Calculated properties

With r2SCAN+rVV10, we obtain for orthorhombic GeS (Pnma) a net magnetic moment μ of 0.00 μB per atom.
Calculations on Tb3CuSnS7 (P63) with r²SCAN (remark: 4f moments left out) yield a net magnetic moment μ of 0.00 μB per atom.